Computed values

With DFT (r2SCAN), we obtain for Cu₂AlSeS₂ (Cc, No. 9) an average Cu Bader charge of 0.56 e, an average Al Bader charge of 2.29 e, an average Se Bader charge of -0.93 e and an average S Bader charge of -1.24 e.
With DFT (r2SCAN), we obtain for Sr₃Pt₄Sn₄ (I4̄3m, No. 217) an average Sr Bader charge of 1.43 e, an average Pt Bader charge of -1.50 e and an average Sn Bader charge of 0.43 e.
With DFT (r2SCAN), we obtain for TiNi₄Rh (P6/mmm, No. 191) an average Ti Bader charge of 1.51 e, an average Ni Bader charge of -0.23 e and an average Rh Bader charge of -0.58 e.
Calculations on K₂CrNpTe₄ (P2/m, No. 10) with r²SCAN+rVV10 yield an average K Bader charge of 0.78 e, an average Cr Bader charge of 1.08 e, an average Np Bader charge of 1.66 e and an average Te Bader charge of -1.07 e.
With DFT (r2SCAN), we obtain for ScMn₂B₄ (Immm, No. 71) an average Sc Bader charge of 1.56 e, an average Mn Bader charge of 0.72 e and an average B Bader charge of -0.75 e.
With DFT (r2SCAN), we obtain for LiCmTiO₄ (P4/nmm, No. 129) an average Li Bader charge of 0.90 e, a ⟨q_Bader⟩(Cm) of 2.10 e, an average Ti Bader charge of 2.31 e and an average O Bader charge of -1.33 e.
Calculations on Mg₂Ir₂Al (Immm, No. 71) with DFT (r2SCAN) yield an average Mg Bader charge of 1.61 e, an average Ir Bader charge of -2.58 e and an average Al Bader charge of 1.95 e.
With DFT (r2SCAN), we obtain for Ni13As2 (P-1) an average Ni Bader charge of 0.03 e and an average As Bader charge of -0.18 e.
Calculations on NaLi₄AuO₄ (C2/m, No. 12) with DFT (r2SCAN) yield an average Na Bader charge of 0.85 e, an average Li Bader charge of 0.88 e, an average Au Bader charge of 0.96 e and an average O Bader charge of -1.34 e.
Calculations on KMnNpSe₃ (P2₁/m, No. 11) with r²SCAN+rVV10 yield an average K Bader charge of 0.82 e, an average Mn Bader charge of 0.98 e, an average Np Bader charge of 1.78 e and an average Se Bader charge of -1.20 e.
Calculations on NiPt3Si4 (P21/m) with DFT (r2SCAN) yield an average Ni Bader charge of -0.23 e, an average Pt Bader charge of -1.26 e and an average Si Bader charge of 1.00 e.
With DFT (r2SCAN), we obtain for Hf₂TiZn₅ (I4/mmm, No. 139) an average Hf Bader charge of 1.00 e, an average Ti Bader charge of 1.17 e and an average Zn Bader charge of -0.63 e.
With DFT (r2SCAN), we obtain for NbMnPd₄ (C2/m, No. 12) an average Nb Bader charge of 1.25 e, an average Mn Bader charge of 0.87 e and an average Pd Bader charge of -0.53 e.
With DFT (r2SCAN), we obtain for Sr2MgWO6 (I4/m) an average Sr Bader charge of 1.64 e, an average Mg Bader charge of 1.76 e, an average W Bader charge of 3.13 e and an average O Bader charge of -1.36 e.
With DFT (r2SCAN), we obtain for TmNiSi₂ (Cmcm, No. 63) an average Tm Bader charge of 1.64 e, an average Ni Bader charge of -1.06 e and an average Si Bader charge of -0.29 e.
Calculations on ScAg₆Zn₅ (Cmmm, No. 65) with DFT (r2SCAN) yield an average Sc Bader charge of 1.57 e, an average Ag Bader charge of -0.43 e and an average Zn Bader charge of 0.20 e.